{"formula": "rhombohedral chromic chloride", "case": "free-standing 2D crystal, 1 monolayer", "xc": "r2SCAN+rVV10", "formation energy from the elements [eV atom⁻¹]": -1.5}
{"formula": "Ti2NbPd", "sg": "P4/mmm", "xc": "r2SCAN", "formation energy from the elements [eV atom⁻¹]": -0.3}
{"formula": "Ge2Si", "sg": "P2/m", "xc": "r2SCAN", "formation energy from the elements [eV atom⁻¹]": 0.0}
{"formula": "Sc₈C₄N", "sg": "R-3m", "xc": "HSE06", "formation energy from the elements [eV atom⁻¹]": -0.8}